Calculations on TiK3F8 (Cmcm, #63) with r2SCAN meta-GGA yield a ΔEf of -3.1 eV atom⁻¹.